Calculated properties

* hexagonal tungsten dinitride in No. 187, biaxially strained by -1.2% in the (101̄0) plane: GGA-PBEsol static k value 13
* cubic WSrBa₂O₆ in No. 225, cell parameters taken from Ba₂SrSeO₆: GGA-PBEsol lowest Γ-point phonon frequency excluding acoustic modes (imaginary reported as negative) -173.7 cm^-1, average high-frequency dielectric constant 4.596, n∞ (orientational average) 2.144, signed birefringence (nε − nω) 0.000
* Sc2AuZn in P4/mmm: HSE density of states within about 0.2 eV of the Fermi energy 0.316 states/eV per atom, average band velocity magnitude at EF 5.066 10⁵ m/s
* SrCu2Sn2 in C2/m: r²SCAN density of states within about 0.2 eV of the Fermi energy 0.383 states/eV per atom
* trigonal ZrHfO in No. 156: GGA-PBEsol formation energy per atom -1.8 eV atom⁻¹
* orthorhombic ZnAu₄Hf in No. 65: HSE theoretical electronic band gap 0.0 eV
* monoclinic Pb₅SrTe₆ in No. 12, biaxially strained by +4.5% in the (010) plane: DD-RSH-CAM theoretical min. direct gap 1.353 eV
* Pt2SSe3 in Cm, at 6 GPa: DFT-LDA density of states within about 0.2 eV of the Fermi energy 0.226 states/eV per atom